Simulation summary

ZnPt2CoSc4 (R-3m) by r2SCAN -> density of states at the Fermi level with spin-orbit coupling 0.39 per eV per atom, cohesive energy including spin-orbit coupling 4.92 eV/atom
Y4AsSe3 (Cmmm) by r2SCAN -> product of resistivity and electron mean free path along the least favourable axis 19.3 ×10⁻¹⁶ Ω m²
kyawthuite (BiSbO4) (C2/c), 121Sb Mössbauer spectrum by r2SCAN -> isomer shift (IS) at the Sb site relative to InSb 8.30 mm/s, Sb quadrupole interaction eQV_zz 1.50 mm/s, EFG Vzz (Sb) -3.42 ×10²¹ V/m², asymmetry parameter η of the Sb EFG tensor 0.33
GaNi9B8 (Cmcm) by r2SCAN -> Ni 3d orbital occupancy per atom 8.8, Ni 3d-band center vs. EF (occupied states) -2.51 eV, Ga 4s orbital occupancy per atom 1.3, Ga 4s-band center vs. EF (occupied states) -7.46 eV, Ga 4p orbital occupancy per atom 2.3, Ga 4p-band center vs. EF (occupied states) -4.34 eV
Cu4OF6 (P1) by r2SCAN -> me* along b 3.8 m₀, conduction-band effective mass at 3° from the c axis 24 m₀
SrRhAgAs (P4/nmm) by r2SCAN -> σ_abs/V for a small spherical nanoparticle in water at λ = 400–700 nm 27 μm²/μm³, σ_abs/V for a small spherical nanoparticle in water at λ = 700–1350 nm 7.4 μm²/μm³
Dy3Ni6Ga2 (Im-3m) by r2SCAN -> minimum Ni–Ga interatomic distance 2.45 Å, minimum Dy–Ni interatomic distance 2.74 Å
RuAs3O9 (P-1) by r2SCAN -> band-gap shift per unit pressure 10.3 meV/GPa, calculated V(dE_g/dV) -0.17 eV, calculated volume deformation potential of the minimum direct band gap 0.03 eV, log-log slope of magnetic moment versus volume 0.04, hydrostatic bulk modulus 17.1 GPa
Zn4AuPd2 (I4/mmm) by r2SCAN -> color coordinate L* 89, a* value -2, CIELAB yellow-blue coordinate b* 18, chroma in the CIE L*a*b* colour space 18
Lu6MoSb2 (P-62m) by r²SCAN+rVV10 -> elastic stiffness constant C11 127 GPa, elastic stiffness constant C12 52.9 GPa, elastic stiffness constant C13 46.7 GPa, elastic stiffness constant C33 104 GPa, elastic stiffness constant C44 59.3 GPa
Au6Zr2Sc (C2/m) by r2SCAN -> V/N 18.8 Å3/atom
PtCaSb (Pnma) by r2SCAN -> average partial charge on calcium by Bader partitioning 1.41 e, average partial charge on platinum by Bader partitioning -1.32 e, average partial charge on antimony by Bader partitioning -0.09 e
Cr2NaCs3Br9 (P-3m1) by r²SCAN+U+rVV10 shifted to the HSE06 gap -> static refractive index n(0) 2.89, optical dielectric constant 8.33, refractive index at 589 nm 2.04, Δn (long-wavelength limit) 1.640, Δn(589 nm) 1.023, direct optical absorption onset E_onset at 1 μm⁻¹ 0.42 eV
ThCaK2Se4 (P2/m) by r²SCAN+rVV10 -> calculated bandgap 2.38 eV
CsTmP4O12·6H2O (C2/c) by r2SCAN -> bulk-to-shear modulus ratio 1.85, compressional wave velocity 4.19 km/s, speed of sound (transverse waves) 2.35 km/s, average elastic wave velocity vm 2.61 km/s, Debye temperature TD 350 K, lower limit of lattice thermal conductivity 1.0 W/mK
Ba3WO5Cl2 (Cmcm) by r2SCAN -> band-gap shift per unit pressure 16.2 meV/GPa, calculated V(dE_g/dV) -0.75 eV, calculated volume deformation potential of the minimum direct band gap -0.79 eV, hydrostatic bulk modulus 46.3 GPa
PtPdMo3N (P213) by r2SCAN -> DOS at the Fermi level 0.23 per eV per atom
Pt2Pd2Fe (I4/mmm) by r2SCAN -> elastic stiffness constant C11 353 GPa, elastic stiffness constant C12 115 GPa, elastic stiffness constant C13 170 GPa, elastic stiffness constant C33 280 GPa, elastic stiffness constant C44 86.4 GPa, elastic stiffness constant C66 39.8 GPa
Ti2YLaO6 (Pmc21) by r²SCAN+U -> La 5d orbital occupancy per atom 1.2, DOS-weighted average of E − E_VBM over occupied La 5d states -5.28 eV, La 4f orbital occupancy per atom 0.2, DOS-weighted average of E − E_VBM over occupied La 4f states -4.14 eV, Y 4d orbital occupancy per atom 1.2, DOS-weighted average of E − E_VBM over occupied Y 4d states -5.37 eV
Heusler LuNi2Sn (Fm-3m) by r2SCAN -> interband ε2 at 0.5 eV 44, interband ε2 at 0.75 eV 30, interband ε2 at 1 eV 28, interband ε2 at 1.25 eV 24, interband ε2 at 1.5 eV 22, interband ε2 at 2 eV 16
GaAlCr2O6 (R3) by r²SCAN+U -> formation energy relative to the convex hull 20 meV/atom, density ρ 5.22 g/cc
RbNdTe4 (P4/nbm) by r²SCAN+rVV10 -> bulk-to-shear modulus ratio 1.62, compressional wave velocity 3.09 km/s, speed of sound (transverse waves) 1.80 km/s, average elastic wave velocity vm 1.99 km/s, Debye temperature TD 179 K, lower limit of lattice thermal conductivity 0.34 W/mK
InAu4Mg (Cmmm) by r2SCAN -> color coordinate L* 88, a* value 5, CIELAB yellow-blue coordinate b* 8, chroma in the CIE L*a*b* colour space 9
β-SmB3H12 by r2SCAN -> electron effective mass for density of states calculations 3.6 m₀, effective conduction band density of states (300 K) 1.7e+20 cm^-3, energy offset of the second conduction band from the first 0.00 eV, hole effective mass mh* 1.2 m₀, density-of-states mass md* for holes 2.8 m₀, effective valence band density of states (300 K) 1.2e+20 cm^-3
LaMg9Rh2 (I41/amd) by r2SCAN -> minimum Mg–Rh interatomic distance 2.75 Å, dNN(Mg–Mg) 2.83 Å, minimum La–Mg interatomic distance 3.63 Å
Y7NBr12 (R-3) by r²SCAN+rVV10 -> formation energy per atom -1.92 eV/atom
CuCoSc2 (Fm-3m) by r2SCAN -> unscreened free-carrier plasma energy ħω_p 3.35 eV, lowest plasmon energy 13.41 eV, −Re(ε)/Im(ε) at a wavelength of 633 nm 0.06, solar absorptance of an opaque sample 44 %, luminous transmittance of a 10 nm thick film 29 %, interband ε2 averaged over 800–2500 nm 32
Ba3Sn2 (P43212) by r2SCAN -> calculated min. direct gap 0.78 eV, calculated band gap in the presence of spin-orbit coupling 0.61 eV
ScTi2Rh3 (P4/mmm) by r2SCAN -> color coordinate L* 73, a* value 5, CIELAB yellow-blue coordinate b* 1, chroma in the CIE L*a*b* colour space 5
Ni4ZnO5 (Immm) by HSE06 -> calculated min. direct gap 3.85 eV
Rb3MoF7 (Cm) by HSE06 -> calculated bandgap 4.17 eV
CrK2CsO4 (I-42m) by r²SCAN+U -> effective valence band density of states (300 K) 6.1e+20 cm^-3, energy separation to the next valence band of the same spin 2.32 eV, absolute energy difference between the majority- and minority-spin VBMs 2.39 eV